## reaction Mo(N(CH3)2)4(NH2)* → Mo(N(CH3)2)4(NH)* + H* on Mo/N-terminated β-Mo2N(001)
optB88-vdW//rev-vdW-DF2 results
remark: this method puts whole depositions too far uphill
reaction energy relative to isolated adsorbed species, without coadsorbate interactions: -0.41 eV

## Si(100)-(2×1) fully terminated by H–Si–Si–OH dimers, all oriented the same way along the row, reaction O-H* + MgCp2 → O-Mg(C5H5)* + CpH (first ligand exchange), 1.18 nm² supercell
HSE06-D3(BJ)//r2SCAN+rVV10 with a ωB97M-V cluster correction results
remark: not checked against measurements; a ligand has slipped in that state
adsorption energy prior to reaction (negative values indicate binding): -0.75 eV

## aqueous cleavage of the Si-O bond of Si(OH)-O at a corner of the cage Si4O6, whose other corners bear H (a cluster model of SiO2) by F⁻, associative pathway, 3 additional explicit waters, etchant concentration 1 mol/L
B3LYP-D4/C-PCM results
remark: this method missed its lab check
rise in G at 25 °C evaluated between the same two points as the ωB97M-V barrier: 31.6 kJ/mol

## 1st TS for Si-O cleavage with H2F3⁻(aq) as the etching species and the Si(OH)F2-OSiH3 cluster standing in for SiO2, 3 further explicit waters, etchant at 1 mol/L, associative path; at this point: Si-F forms and 2 H transfers
B3LYP-D4/C-PCM results
Si–O(leaving group) distance: 1.610 Å
imag. freq. (abs. value): 166 cm⁻¹
Si-F distance (forming bond): 2.370 Å
forming bond–leaving group bond angle: 79 degrees

## bond cleavage in SiHCH3* to yield CH3* and SiH* on the Si-terminated TiSi(210) slab (bulk cell with b < c < a)
RPBE//rev-vdW-DF2 results
forward barrier Ea,fwd, referenced to the adsorbed reactant: 1.49 eV

## RhAl (rhodium aluminide) [Pm-3m], ruthenium atoms randomly occupying rhodium lattice sites, concentration 12% on the rhodium sublattice, 6.1 per 100 sites overall
r2SCAN on PBEsol geometries results
g(EF), electronic density of states per atom at the Fermi level: 0.14 states/(eV atom)

## the gas-phase dissociative ionization e⁻ + As(OH) → As⁺ + OH + 2 e⁻
PBE0-D3(BJ)//ωB97X-D3(BJ) results
remark: not checked against measurements; an atom's spin-orbit lowering may be too small
thermodynamic threshold energy at 0 K: 13.02 eV

## reaction cyclo[CH(SiH3)CHCHCHCH]* → (Cp)* + SiH3* on Si/Ti-terminated C54-TiSi2(131) (axes a < b < c)
r2SCAN+rVV10//rev-vdW-DF2 results
remark: not checked against measurements
reaction energy relative to isolated adsorbed species, without coadsorbate interactions: -1.32 eV

## tetragonal (P42/nmc) ZrO2 with Y on 6.25% of the cation sites, Sc on 6.25% of the cation sites and compensating vacancies on 3.12% of the O sites, stress-free, one quasi-random Zr28Y2Sc2O62 cell
r2SCAN+rVV10 results
unit-cell volume per cation site: 33.51 Å³

## Al-for-Cu substitution at the (112)[1-10] symmetric tilt grain boundary in the θ phase CuAl2, substituting on the most compressed Cu site, one antisite atom per 0.83 nm²
DFT-r2SCAN results
remark: not checked against measurements
energy of the segregated solute minus that of the solute on a substitutional site in bulk CuAl2: 0.37 eV

## Cu at an W site in a-WSi2, site-averaged
DFT-r2SCAN results
remark: not checked against measurements; a learned potential made the glass; sites were chosen for an easy hop of the host's atom
hopping barrier to a neighbouring vacant W site: 0.73 eV

## the gas-phase dissociative ionization e⁻ + OsCl3 → OsCl2 + Cl⁺ + 2 e⁻
r2SCAN-D4//ωB97X-D3(BJ) results
remark: not checked against measurements
thermodynamic threshold energy at 0 K: 16.70 eV